crystal, space group, case, method, result
BiSnSbO6, #149, -, r2SCAN, distance to the next valence band 1.10 eV
V3Ru7, Immm, -, r2SCAN, volume 13.4 Å³/atom
Gd3Co, #62, -, r2SCAN, states at the Fermi level per eV per atom of its element (Gd 5d) 0.63; states at the Fermi level per eV per atom of its element (Gd 4f) 0.022; states at the Fermi level per eV per atom of its element (Co 3d) 0.46
Y3Co8Ni, #166, -, r2SCAN, states at the Fermi level 0.83 per eV per atom
Sr3Rh4Sn4, #217, Mössbauer hyperfine parameters of 119Sn, r2SCAN, isomer shift against CaSnO3 or SnO2 (Sn) 1.82 mm/s; quadrupole splitting (Sn) 1.42 mm/s; field gradient Vzz (Sn) -17.1 ×10²¹ V/m²; field gradient's asymmetry (Sn) 0.00
Au2SbSe, Cm, -, r2SCAN, wavelength (dip in reflectance) 670 nm; reflectance (dip in reflectance) 42 %
CsAcW2O7, #123, -, r2SCAN+U, energy above hull 28 meV/atom; density 8.07 g/cm³
Al11S16, #115, -, r2SCAN, elastic constant (C11) 146 GPa; elastic constant (C12) 37.2 GPa; elastic constant (C13) 68.8 GPa; elastic constant (C33) 111 GPa; elastic constant (C44) 55.6 GPa; elastic constant (C66) 22.2 GPa
ScPd8Ga2, #12, -, r2SCAN, interband ε2 (3 eV) 13; interband ε2 (5 eV) 6.6
C2H6Br2S, #14, -, r2SCAN+rVV10, calculated band gap 2.73 eV
ErIrGe2, #71, -, r2SCAN, interband ε2 (3 eV) 14; interband ε2 (5 eV) 11
Sr3N, #193, -, r2SCAN+rVV10, shear modulus 10.0 GPa; Young's modulus 25.7 GPa; Poisson ratio 0.29; density 3.11 g/cm³; hydrostatic bulk modulus 19.1 GPa; universal anisotropy index 4.1